Simulation summary

We ran GGA-PBEsol on the (010) face of Ga2AlPAs2 (space group Imm2) (17.8 Å film) and found that its ionization potential (IP) is 5.15 eV. When antimony incorporated on the sulfur sublattice (next to 2 Te and 1 Zr) in a sheet of ZrTeS4 (1 in 48) is calculated with HSE12s (remark: doubtful: the cells may differ in a second way, such as a distortion that only some of them made, so their differences needn't come from the stated change), the ionization potential (IP) is 6.51 eV. When the (11-20) face of KScSeTe (space group R3m) (6.1 Å film) is calculated with GGA-PBEsol, the ionization potential (IP) is 4.26 eV. When the (001) face of BiAlO3 (space group Pcca) (19.6 Å film) is calculated with WC, the ionization potential (IP) is 5.45 eV. We ran HSE on the (100) face of Cd2OSe (space group Pnma) (6.0 Å film) and found that its ionization potential (IP) is 5.45 eV. When the (110) face of NaCaCoH6 (space group F-43m) (4.9 Å film) is calculated with r²SCAN, the ionization potential (IP) is 4.87 eV. When the (010) face of ordered Cd0.75Zn0.25S0.75Se0.25 (space group Cm) (6.1 Å film) is calculated with HISS, the ionization potential (IP) is 6.93 eV. We ran TM on the (010) face of BaPdCl4 (space group Pbcn) (18.6 Å film) and found that its ionization potential (IP) is 5.64 eV. We ran GGA-PBEsol on the (100) face of MgCu2SiSe4 (space group I-42m) (5.7 Å film) (remark: doubtful: the cells may differ in a second way, such as a distortion that only some of them made, so their differences needn't come from the stated change) and found that its ionization potential (IP) is 5.35 eV. When the (11-20) face of ordered Sn0.2Ge0.8Se0.8Te0.2 (space group R3m) (8.0 Å film) is calculated with r²SCAN, the ionization potential (IP) is 5.06 eV. When the (110) face of HfMoO4 (space group I41/amd) (7.0 Å film) is calculated with GGA-PBEsol, the ionization potential (IP) is 3.63 eV. When the (010) face of PbCd2SeTe2 (space group Cm) (11.3 Å film) is calculated with DFT-LDA, the ionization potential (IP) is 5.11 eV. We ran GGA-PBEsol on the (100) face of ordered In0.2Al0.8Sb (space group I-4) (4.9 Å film) and found that its ionization potential (IP) is 4.46 eV. When silicon incorporated on the carbon sublattice in a sheet of CoC4N2H4Cl2 (1 in 8) is calculated with r²SCAN+rVV10 (remark: doubtful), the ionization potential (IP) is 5.28 eV. We ran GGA-PBEsol on the (110) face of SnPo (space group F-43m) (5.1 Å film) and found that its ionization potential (IP) is 4.66 eV. We ran GGA-PBEsol on the (010) surface of orthorhombic-I HfO2 (space group Pbca) (10.0 Å film) and found that its ionization potential (IP) is 7.16 eV. We ran GGA-PBEsol on the (010) face of BiIn2GaS6 (space group P21/m) (5.7 Å film) and found that its ionization potential (IP) is 5.89 eV. When the (010) face of ordered CdS0.75Te0.25 (space group Cm) (8.5 Å film) is calculated with r²SCAN, the ionization potential (IP) is 6.07 eV. When Zr substituting for Sc in a sheet of ScOBr (1 in 8) is calculated with HSE (remark: doubtful), the ionization potential (IP) is 4.45 eV. When the (110) face of Ag2O3 (space group Fdd2) (12.1 Å film) is calculated with r²SCAN, the ionization potential (IP) is 6.36 eV. We ran r²SCAN+SOC on the (100) face of Tl2ZnF4 (space group I4/mmm) (8.2 Å film) and found that its ionization potential (IP) is 6.61 eV. We ran r²SCAN on the neutral oxygen vacancy (next to 1 Cr and 2 Pd) in a sheet of CrPd2O6 (27-atom cell) (remark: doubtful: the run may have ended in a false, metastable or unconverged electronic or spin state) and found that its ionization potential (IP) is 7.36 eV. When the (11-20) face of BeCdSSe (space group P3m1) (5.7 Å film) is calculated with GGA-PBEsol, the ionization potential (IP) is 5.77 eV. We ran TASK on a freestanding sheet of Bi2SSe2 (space group R3m) (3 layers) (remark: doubtful) and found that its ionization potential (IP) is 6.57 eV.